When CuAgHgSnSe4 [I-4] is calculated with SG4, the energy of mixing from Cu2HgSnSe4 and Ag2HgSnSe4 in the I-42m structure is -2.149 meV/atom.